First-principles data

Q: What does r²SCAN give for ordered InAs0.75P0.25 [P-43m, #215]?
A: The density is 5.36 g cm⁻³, the energy above the convex hull of competing phases is 4 meV per atom and the atomization energy per atom is 3.08 eV per atom.

Task: estimate the r2SCAN+U result for CaV3O7 [Pnma].
Answer: density 3.53 g cm⁻³ and energy above the convex hull of competing phases 1 meV per atom

Q: What does r²SCAN give for Mo2O9Rb6 [Fm-3m, #225]?
A: The density is 3.55 g cm⁻³, the energy above the convex hull of competing phases is 42 meV per atom and the atomization energy per atom is 4.49 eV per atom.

Q: What does r²SCAN give for N2Ti3 [C2/m, #12]?
A: The bulk modulus B0 is 211 GPa.